We ran TPSS on Pt2AgS4 (P2/m, no. 10) (remark: doubtful: it includes the strain energy of another functional's geometry) and found that its formation energy per atom is -0.22 eV/atom.